{"formula": "amorphous InGaZnO4 of low density (5.53 g/cm³)", "case": "O atom (bonded to 1 In, 1 Ga and 1 Zn; 2.65 Å from the defect) at an O vacancy (charge 0; the missing O was bonded to 2 In, 1 Ga and 1 Zn; nearest metals Zn at 1.5 Å, Ga at 1.6 Å, In at 2.3 Å, In at 2.6 Å and Zn at 3.8 Å)", "xc": "HSE06 on r2SCAN geometries", "remark": "such values missed their lab check; a learned potential made the glass", "C_Q(¹⁷O) [MHz]": 4.89}